Compound  System  Theory  Remark  Result
bare Ru(0001)  Cl atom (in ClMoO; bonded to Mo) of reacted MoOCl4 (split into ClMoO (on Ru) and 3 × Cl (on Ru)), coverage 0.99 per nm²  RPBE ΔSCF on r2SCAN+rVV10 geometries  its lab check passed, but had no case like this; other products may be lower  Cl 2p3/2 binding energy (referenced to the Fermi level, calibrated to one measured line) 198.32 eV
silylated SiO₂ (α-cristobalite, (101) face) with 2.4 –OSi(CH₃)₃ and 2.4 residual OH per nm²  Cl atom (in BCl2; bonded to B; one of 2 alike) of reacted BCl3 (split into CH3BCl2 (with CH3 from the slab, with no bond to the surface) and Cl (on Si)), adsorption density 0.61 nm⁻²  r2SCAN ΔSCF on r2SCAN+rVV10 geometries  its lab check passed, but had no case like this; one of several forms of this termination; other products may be lower  Cl 2p3/2 binding energy (referenced to the vacuum level of the adsorbate-free surface, calibrated to one measured line) 205.07 eV
clean α-Al₂O₃(0001)  Cl atom (bonded to O of the surface) of reacted Cl2 (split into Cl (on O) and Cl (on Al)), adsorption density 0.73 nm⁻²  HSE06 ΔSCF on r2SCAN+rVV10 geometries  its lab check passed, but had no case like this; other products may be lower; less sure, as electrons probably drifted into a level that the hole pulls down  Cl 2p3/2 binding energy (referenced to the vacuum level of the adsorbate-free surface, calibrated to one measured line) 205.78 eV
O(2×1)/Mo(110) with threefold-hollow adsorption at θ_O = 0.5  Cl atom (in Cl3Hf; bonded to Hf) of reacted HfCl4 (split into Cl3Hf (on Mo and O) and Cl (on Mo)), adsorption density 0.89 nm⁻²  r2SCAN ΔSCF on r2SCAN+rVV10 geometries  its lab check passed, but had no case like this; other products may be lower  Cl 2p3/2 binding energy (referenced to the Fermi level, calibrated to one measured line) 199.14 eV
Ir(111)-(2×2)-O (θ = 1/4, fcc sites)  Cl atom (bonded to Al, and to Ir of the surface) of intact adsorbed AlCl3, adsorption density 0.98 nm⁻²  PBEsol ΔSCF on r2SCAN+rVV10 geometries  its lab check passed, but had no case like this  Cl 2p3/2 binding energy (referenced to the Fermi level, calibrated to one measured line) 198.57 eV
Si(100)-(2×1), with one Cl on each dimer atom  surface Cl atom (bonded to Hf of the adsorbate; 2.6 Å above the adsorbate-free surface's top heavy atom) beside reacted HfCp2Me2 (split into C11H13ClHf (with Cl from the slab, with no bond to the surface) and CH3 (on Si)), coverage 0.85 per nm²  HSE06 ΔSCF on r2SCAN+rVV10 geometries  its lab check passed, but had no case like this; other products may be lower  Cl 2p3/2 binding energy (referenced to the vacuum level of the adsorbate-free surface, calibrated to one measured line) 203.38 eV
hydroxylated monoclinic HfO₂(1̄11) surface (2.3 terminal OH/nm², 2.3 bridging OH/nm²)  Cl atom (in Cl3Si; bonded to Si, and to Hf of the surface; one of 2 alike) of the adsorbed product of the step O-H* + SiCl4 → O-SiCl3* + HCl, adsorption density 0.76 nm⁻²  HSE06 ΔSCF on r2SCAN+rVV10 geometries  its lab check passed, but had no case like this; the product may have lower forms  Cl 2p3/2 binding energy (referenced to the vacuum level of the adsorbate-free surface, calibrated to one measured line) 204.42 eV
bare NiSi(010), in the setting Pnma, whose b is the shortest axis  Cl atom (bonded to Si of the surface) of reacted PCl3 (split into Cl2P (on Ni and Si) and Cl (on Si)), coverage 0.89 per nm²  PBEsol ΔSCF on r2SCAN+rVV10 geometries  its lab check passed, but had no case like this; the thin slab distorts; the surface is metastable, as it has a lower form; other products may be lower  Cl 2p3/2 binding energy (referenced to the Fermi level, calibrated to one measured line) 198.66 eV